According to r²SCAN, a substitutional I impurity at the Se site (ISe) in monoclinic Cs2AgNbSe4 (space group C2/c, #15) (1 in every 16 substituted) has an energy of substitution of 0.9 eV.
At the r2SCAN+SOC level, a substitutional Al impurity at the Ta site (AlTa) in trigonal TaSi2 (space group P3_112, #151) (1 in every 9 substituted) (remark: doubtful: it includes the strain energy of another functional's geometry) shows an energy of substitution of 3.2 eV.
At the SOGGA level, a substitutional Cr impurity at the Si site (CrSi) in trigonal TiSi2 (space group P3_212, #153) (1 in every 18 substituted) (remark: doubtful: it includes the strain energy of another functional's geometry) shows an energy of substitution of 2.3 eV.
According to r²SCAN, a substitutional Hf impurity at the Ta site (HfTa) in cubic Ba2TiTaO6 (space group Fm-3m, #225) (1 in every 4 substituted) has an energy of substitution of -2.0 eV.
At the PBEsol level, a substitutional Be impurity at the Fe site (BeFe) in R-phase BiFeO3 (1 in every 8 substituted) shows an energy of substitution of -1.6 eV.
According to r²SCAN, a substitutional Ga impurity at the Al site (GaAl) in monoclinic Sr3Al2Sn4 (space group C2/m, #12) (1 in every 6 substituted) has an energy of substitution of -0.1 eV.
At the HSE06 level, a substitutional Ge impurity at the Bi site (GeBi) (site 1 of 2) in tetragonal La4Bi3Te (space group I4/mmm, #139) (1 in every 12 substituted) shows an energy of substitution of 0.5 eV.
At the r2SCAN+rVV10 level, a substitutional Ni impurity at the Pt site (NiPt) (site 3 of 4) in tetragonal HfPt9Zn2 (space group P4/mmm, #123) (1 in every 18 substituted) shows an energy of substitution of 0.3 eV.
At the HSE06 level, a substitutional S impurity at the As site (SAs) in tetragonal LiRaAgAs2 (space group I-4m2, #119) (1 in every 10 substituted) shows an energy of substitution of -0.9 eV.
According to r2SCAN+rVV10, a substitutional Bi impurity at the Pb site (BiPb) (site 1 of 2) in monoclinic SrCaPb2Te4 (space group P2/m, #10) (1 in every 8 substituted) has an energy of substitution of 1.7 eV.
According to r²SCAN, a substitutional Ag impurity at the Cu site (AgCu) in cubic LiCu2Si (space group Fm-3m, #225) (1 in every 16 substituted) has an energy of substitution of 0.6 eV.
According to HSE06, a substitutional Pt impurity at the Si site (PtSi) in ringwoodite (Mg2SiO4) (1 in every 8 substituted) (remark: doubtful: it includes the strain energy of another functional's geometry) has an energy of substitution of 11.3 eV.
According to rVV10, a substitutional Al impurity at the Hf site (AlHf) in monoclinic HfS3 (space group P2_1/m, #11) (1 in every 8 substituted) has an energy of substitution of 3.4 eV.
At the PET-OMAD-S+D3(BJ) (machine-learned potential) level, a substitutional N impurity at the As site (NAs) (site 6 of 6) in monoclinic In2Ga2PAs3 (space group Pm, #6) (1 in every 12 substituted) shows an energy of substitution of 0.9 eV.
According to r²SCAN, a substitutional N impurity at the C site (NC) (site 3 of 3) in rhombohedral Ti5RuAlC3 (space group R3m, #160) (1 in every 12 substituted) has an energy of substitution of -2.1 eV.
According to r²SCAN, a substitutional Gd impurity at the Y site (GdY) in A-type Y2O3 (space group P-3m1, #164) (1 in every 18 substituted) has an energy of substitution of 0.4 eV.
According to r2SCAN+SOC, a substitutional Sc impurity at the Ta site (ScTa) in tetragonal TiTaMo2 (space group P4/mmm, #123) (1 in every 8 substituted) has an energy of substitution of 1.5 eV.
At the r²SCAN level, a substitutional Bi impurity at the Ti site (BiTi) (10-fold site) in tetragonal Ti3Cu4 (space group I4/mmm, #139) (1 in every 15 substituted) shows an energy of substitution of 1.8 eV.
At the HSE06 level, a substitutional Sb impurity at the As site (SbAs) in tetragonal Ca2ZnNAs (space group P4/mmm, #123) (1 in every 6 substituted) shows an energy of substitution of 0.4 eV.
At the PET-MAD-S 1.6 (machine-learned potential) level, a substitutional Au impurity at the Pt site (AuPt) in trigonal Pt2In3 (space group P-3m1, #164) (1 in every 18 substituted) shows an energy of substitution of 0.9 eV.
According to HSE06, P substituting for Bi in MgBi2O6 (space group P42/mnm) (1 in 8) (remark: doubtful: it includes the strain energy of another functional's geometry) has an energy of substitution of -2.8 eV.
At the r²SCAN level, a substitutional Al impurity at the B site (AlB) in hexagonal Pt3B (space group P6_322, #182) (1 in every 6 substituted) (remark: doubtful) shows an energy of substitution of 1.0 eV.
According to LDA, a substitutional Si impurity at the Bi site (SiBi) in rhombohedral SrBi2Al2O7 (space group R32, #155) (1 in every 8 substituted) (remark: doubtful: it includes the strain energy of another functional's geometry) has an energy of substitution of -2.4 eV.
At the r²SCAN level, a substitutional Sn impurity at the As site (SnAs) (9-fold site) in trigonal HfMoAs (space group P31m, #157) (1 in every 9 substituted) shows an energy of substitution of 2.0 eV.